Simulation summary

Ge$_{\mathrm{Ag}}^{0}$ in CaAg$_2$Ge$_2$ (space group I4/mmm, no. 139) (25-atom cell, from the pure elements) was studied in AM05 (remark: doubtful: it includes the strain energy of another functional's geometry), where its E$_f$ equals 0.2 eV.
Within DFT-LDA, a (100)-oriented surface of In$_4$GaNAs$_4$ (space group I$\bar{4}$, no. 82) (4.5 Å film) is found to have a conduction band minimum below the vacuum level of 4.6 eV.
The (110) surface of RuCoCu2 (space group P4/mmm) (3.5 Å film) was studied in r2SCAN meta-GGA, where its density of states within about 0.2 eV of the Fermi energy equals 0.538 states/eV per atom, its DOS spin polarization near E$_F$ equals -37.07 % and its largest local magnetic moment (spin contribution) equals 2.087 μB.
A (100)-oriented surface of CoCrAs$_2$ (space group Pmn2$_1$, no. 31) (3.5 Å film) was studied in rMS-RPBEl (remark: doubtful: it includes the strain energy of another functional's geometry), where its surface energy per unit area equals 0.9 J m-2.
Pt$_{\mathrm{Sn}}^{0}$ (next to 4 S and 2 Se) in SnPtS$_3$Se (space group C2/m, no. 12) (48-atom cell, from the pure elements) was studied in HSE06 hybrid DFT, where its E$_f$ equals -0.2 eV.
Co$_{\mathrm{Fe}}$ (8-fold site) in Ti$_3$VFe$_4$ (space group P4/mmm, no. 123) (1 in 16) was studied in r2SCAN meta-GGA (remark: doubtful), where its density of states within about 0.4 eV of the Fermi energy equals 0.626 states/eV per atom, its DOS spin polarization near E$_F$ equals 5.03 %, its net spin magnetization integrated over the cell equals 8.927 μB and its largest local magnetic moment (spin contribution) equals 2.292 μB.
Within HSE06 hybrid DFT, Al-site Bi in perovskite Ti3AlC (1-in-8 replacement) is found to have a density of states within about 0.4 eV of the Fermi energy of 0.496 states/eV per atom.
Within rVV10, P$_{\mathrm{S}}$ (site 3 of 5) in Hf$_4$NbS$_{10}$ (space group C2/m, no. 12) (1 in 30) is found to have a density of states within about 0.4 eV of the Fermi energy of 0.248 states/eV per atom.
NbRu3Co2Al4 (space group P4mm) was studied in HSE06 hybrid DFT (remark: doubtful: it includes the strain energy of another functional's geometry), where its formation energy from the elements equals -0.6 eV per atom.
A (11$\bar{2}$0)-oriented surface of BaPdInGa (space group R3m, no. 160) (8.9 Å film) was studied in optB88-vdW (remark: doubtful: it includes the strain energy of another functional's geometry), where its surface energy per unit area equals 0.8 J m-2.
A (0001)-oriented surface of Ta$_5$Mo$_2$ (space group R$\bar{3}$m, no. 166) (19.5 Å film) was studied in TM, where its WF equals 3.7 eV.
A (001)-oriented surface of Ca$_2$ZnO$_3$ (space group Immm, no. 71) (14.5 Å film) was studied in r2SCAN+D3(BJ)-ATM, where its IP equals 2.9 eV.
Within DFT (PBEsol), v$_{\mathrm{Sc}}^{0}$ (site 2 of 2) in MgSc$_3$Pd$_{12}$ (space group P4/mmm, no. 123) (32-atom cell, from the pure elements) is found to have an E$_f$ of 5.2 eV.
Te substituting for Cu in Cu2ZnSiSe4 (space group Pmn21) (1 in 8) was studied in HSE06 hybrid DFT, where its calculated energy separation between the highest filled and lowest empty states equals 0.000 eV.
Within DFT (PBEsol), B$_{\mathrm{i}}^{0}$ in ε-iron carbide (24-atom cell, from the pure elements) is found to have an E$_f$ of 0.8 eV.
Cd$_4$SeSPo$_2$ (space group I$\bar{4}$, no. 82) was studied in HISS+SOC, where its calculated band gap equals 0.5 eV.
Within DFT (PBEsol), a (110) film of Y$_5$RuCu$_4$ (about 7 Å thick, with Au for the outermost Cu) is found to have a density of states within about 0.2 eV of the Fermi energy of 0.811 states/eV per atom.
Within DFT-LDA, a (100)-oriented surface of Y$_2$RhSn (space group P2$_1$/m, no. 11) (17.4 Å film) is found to have a WF of 4.0 eV.
Ba$_2$Bi$_2$O$_7$ (space group Imma, no. 74) was studied in DD-RSH-CAM, where its calculated largest spacing between adjacent energy levels near the Fermi level equals 2.269 eV and its calculated energy separation between the highest filled and lowest empty states equals 2.269 eV.
In the lab, undoped ZnTiO3 (R-3) shows a band gap of 3.1 eV. Within HSEsol, Re$_{\mathrm{Ti}}$ in LiNbO3-type zinc metatitanate (1 in 8) (remark: doubtful) is found to have a calculated largest spacing between adjacent energy levels near the Fermi level of 2.347 eV.
Within HSE06 hybrid DFT, In$_{\mathrm{Zn}}$ in AuCu$_4$Zn$_4$ (space group I4/mmm, no. 139) (1 in 12) (remark: doubtful) is found to have a substitution energy E$_{sub}$ of 0.4 eV.
BaAl2S4 (space group P4/nbm) was studied in PET-MAD-S 1.6 (machine-learned potential), where its arithmetic mean of the Voigt and Reuss shear moduli equals 21.34 GPa, its VRH Young's modulus equals 53.28 GPa, its elastic modulus C$_{11}$ equals 58.73 GPa, its elastic modulus C$_{12}$ equals 18.81 GPa, its elastic modulus C$_{13}$ equals 16.18 GPa and its elastic modulus C$_{33}$ equals 107.1 GPa.
Within r2SCAN+SOC, a (110)-oriented surface of Zr$_4$NbZn$_5$ (space group P4/mmm, no. 123) (4.8 Å film) is found to have a density of states within about 0.2 eV of the Fermi energy of 1.093 states/eV per atom.
A neutral Ti vacancy in Zr2TiGe2 (space group P4/mbm) (30-atom cell, from the pure elements) was studied in HSE06 hybrid DFT (remark: doubtful: it includes the strain energy of another functional's geometry), where its E$_f$ equals 2.6 eV.